Computed values

MgIn2Ga9 (P4/mmm, #123), Pb(In), 1 of 8 replaced; GGA-PBEsol; density of states within about 0.4 eV of the Fermi energy 0.388 states/eV per atom
rock-salt tantalum carbide, Ga(Ta), 1 of 27 replaced; GGA-PBEsol; energy of substitution 3.7 eV
Zr6Mn7(10-11) surface (R-3m, #166), film 4.2 angstroms in thickness; GGA-PBEsol; density of states within about 0.2 eV of the Fermi energy 1.429 states/eV per atom
Sc6RuCo(100) surface (I4/mmm, #139), film 6.7 angstroms in thickness; HSE06 hybrid DFT; calculated band-gap energy 0.0 eV
Ti5Co6Cu(001) surface (Immm, #71), film 12.1 angstroms in thickness; GGA-PBEsol; E_vac − EF 4.5 eV
Sc3ZrSn2N2 (P3m1, #156), Mo(Zr), 1 of 4 replaced; DFT-LDA (remark: doubtful: it includes the strain energy of another functional's geometry); energy of substitution 2.4 eV
AlIn2GaP3Sb (Pm, #6); HSE06 hybrid DFT; ρ 4.482 g/cm3; average distance from each atom to its closest neighbor 2.446 angstrom; lattice parameter along the a axis 7.158 angstrom; unit-cell edge length b 4.139 angstrom; c-axis lattice parameter 7.177 angstrom; angle β between the conventional lattice vectors a and c 109.5 °
ScAlN2(110) surface (P4/nmm, #129), film 10.8 angstroms in thickness; HSE06 hybrid DFT; E_surf 1.0 J/m^2
CuAl2-type AgIn2, Fe(Ag), 1 of 8 replaced; r2SCAN meta-GGA; lattice parameter along the a axis 6.895 angstrom; c-axis lattice parameter 5.576 angstrom; average of the 10 shortest interatomic distances from the doping site 2.863 angstrom; lattice volume change on a per-atom basis -1.390 %
RbAgH2Br4 (I222, #23), Cl(Br), 1 of 16 replaced; r2SCAN meta-GGA; calculated width of the largest electronic gap close to EF 3.406 eV; calculated highest occupied to lowest unoccupied eigenvalue gap 3.406 eV
La2Ir4Sn3Sb (P-4m2, #115); r2SCAN meta-GGA; density of states within about 0.4 eV of the Fermi energy 0.456 states/eV per atom
Sc4Pt3Ga(11-20) surface (R-3m, #166), film 6.9 angstroms in thickness; r2SCAN meta-GGA; E_vac − EF 3.7 eV